{"compound": "wurtzite GaN", "space_group": "P63mc", "system": "point defect Ir_i, charge -1, atom: Ir with 3 N at 2.10 to 2.49 Å and 5 Ga at 2.19 to 2.54 Å, part of the defect", "method": "r2SCAN ΔSCF", "remark": "such values missed their lab check, which had only other elements; the frozen core may make Ir's shifts too large", "ΔE_B(Ir 4f) relative to Ir_i (q = +1) [eV]": -2.88, "Ir 4f initial-state CLS vs. Ir_i (q = +1) [eV]": -2.90, "final-state component of the Ir 4f CLS (vs. Ir_i with q = +1) [eV]": 0.02}